Calculated properties

B3LYP run on AlVO4 (aluminum vanadate) in P2/c, neutral lithium interstitial, 24-atom supercell finished: total spin moment ms of the cell = 1 Bohr magnetons, largest atomic spin magnetic moment = 0.700 Bohr magnetons
r2SCAN run on Ba2AuO2Br in R-3m, neutral Br vacancy, 24-atom cell finished: total spin moment ms of the cell = 1 Bohr magnetons, largest atomic spin magnetic moment = 0.013 Bohr magnetons
HISS run on edgarite (Nb3FeS6), iron-site zinc, substituted fraction x = 1/4 finished: total spin moment ms of the cell = 2.697 Bohr magnetons, largest atomic spin magnetic moment = 1.918 Bohr magnetons
r2SCAN run on ZnAl4GeN6 in Cm, neutral aluminum-site vacancy (site 1 of 2), 36-atom supercell finished: total spin moment ms of the cell = 3 Bohr magnetons, largest atomic spin magnetic moment = 0.617 Bohr magnetons
r2SCAN+rVV10 run on CaF2 (calcium fluoride) in Fm-3m, calcium-site manganese, substituted fraction x = 1/8 finished: total spin moment ms of the cell = 5 Bohr magnetons, largest atomic spin magnetic moment = 4.575 Bohr magnetons
LDA run on NiTa2O6 in P42/mnm, Pb substituting for Ni, 1 in 4 finished: total spin moment ms of the cell = 6 Bohr magnetons, largest atomic spin magnetic moment = 1.546 Bohr magnetons
AM05 run on PbCd4S3Se2 in C2/m, cadmium-site manganese (next to 3 S and 3 Se), substituted fraction x = 1/12 finished: total spin moment ms of the cell = 5.001 Bohr magnetons, largest atomic spin magnetic moment = 4.282 Bohr magnetons
PBEsol run on Rb2KNbO4 in I-42m, neutral potassium-site vacancy, 40-atom supercell finished: total spin moment ms of the cell = 1 Bohr magnetons, largest atomic spin magnetic moment = 0.074 Bohr magnetons
rVV10 run on Hf2SnS3Se3 in P3m1, tin-site indium, substituted fraction x = 1/4 (remark: doubtful) finished: total spin moment ms of the cell = 0.325 Bohr magnetons, largest atomic spin magnetic moment = 0.046 Bohr magnetons
rVV10 run on ordered Sb2S1.5Se0.5Te in R3m, sulfur-site iodine (site 2 of 3), x_I = 16.7% (remark: doubtful) finished: total spin moment ms of the cell = 0.388 Bohr magnetons, largest atomic spin magnetic moment = 0.073 Bohr magnetons
PBEsol run on petedunnite (CaZnSi2O6), silicon-site antimony, substituted fraction x = 1/8 finished: total spin moment ms of the cell = 1 Bohr magnetons, largest atomic spin magnetic moment = 0.176 Bohr magnetons
rev-vdW-DF2 run on ordered AlTe0.5Se0.5 in P3m1, aluminum-site zinc (site 2 of 4), substituted fraction x = 1/16 (remark: doubtful: the moment doesn't fit the electron count, so bands are partly filled on this k-mesh) finished: total spin moment ms of the cell = 0.552 Bohr magnetons, largest atomic spin magnetic moment = 0.027 Bohr magnetons
PBEsol run on ordered In0.75Al0.25N in P3m1, indium-site zinc (site 1 of 6), substituted fraction x = 1/18 (remark: doubtful) finished: total spin moment ms of the cell = 0.243 Bohr magnetons, largest atomic spin magnetic moment = 0.040 Bohr magnetons
r2SCAN+D3(BJ) run on La2W2O9 in P-1, tungsten-site potassium (5-fold site), substituted fraction x = 1/4 finished: total spin moment ms of the cell = 5 Bohr magnetons, largest atomic spin magnetic moment = 1.121 Bohr magnetons
r2SCAN+rVV10 run on HgMnO3 in R-3, neutral interstitial manganese, 30-atom supercell (remark: doubtful: the moment doesn't fit the electron count, so bands are partly filled on this k-mesh) finished: total spin moment ms of the cell = 3.252 Bohr magnetons, largest atomic spin magnetic moment = 4.165 Bohr magnetons
r2SCAN run on Ga4N3P in Pmn2_1, neutral nitrogen-site vacancy (site 2 of 2), 32-atom supercell (remark: doubtful: the moment doesn't fit the electron count, so bands are partly filled on this k-mesh) finished: total spin moment ms of the cell = 0.500 Bohr magnetons, largest atomic spin magnetic moment = 0.034 Bohr magnetons
PBEsol run on akimotoite (magnesium metasilicate), silicon-site rhenium, substituted fraction x = 1/8 finished: total spin moment ms of the cell = 3 Bohr magnetons
PBEsol run on CsHS in I4/m, Bi substituting for S, 1 in 8 (remark: doubtful: the moment doesn't fit the electron count, so bands are partly filled on this k-mesh) finished: total spin moment ms of the cell = 0.667 Bohr magnetons, largest atomic spin magnetic moment = 0.182 Bohr magnetons
SOGGA run on SrMnF6 in R-3m, fluorine-site sulfur, substituted fraction x = 1/24 (remark: doubtful: the moment doesn't fit the electron count, so bands are partly filled on this k-mesh) finished: total spin moment ms of the cell = 12.21 Bohr magnetons, largest atomic spin magnetic moment = 2.695 Bohr magnetons
PBEsol run on wurtzite-stannite copper zinc silicon selenide, zinc-site antimony, substituted fraction x = 1/4 (remark: doubtful: the moment doesn't fit the electron count, so bands are partly filled on this k-mesh) finished: total spin moment ms of the cell = 0.556 Bohr magnetons, largest atomic spin magnetic moment = 0.147 Bohr magnetons
rVV10 run on Y2I3 in C2/m, yttrium-site titanium (9-fold site), substituted fraction x = 1/12 finished: total spin moment ms of the cell = 1 Bohr magnetons, largest atomic spin magnetic moment = 1.192 Bohr magnetons
DD-PBE0 run on YCuS2 in Pnma, sulfur-site arsenic (4-fold site), substituted fraction x = 1/16 (remark: doubtful) finished: total spin moment ms of the cell = 0.500 Bohr magnetons, largest atomic spin magnetic moment = 0.136 Bohr magnetons
r2SCAN run on Cs2PbTe2 in C2/c, lead-site silver, substituted fraction x = 1/6 finished: total spin moment ms of the cell = 1 Bohr magnetons, largest atomic spin magnetic moment = 0.071 Bohr magnetons
r2SCAN run on MgCN2 (magnesium cyanamide) in I-42d, carbon-site boron, substituted fraction x = 1/8 finished: total spin moment ms of the cell = 1 Bohr magnetons, largest atomic spin magnetic moment = 0.259 Bohr magnetons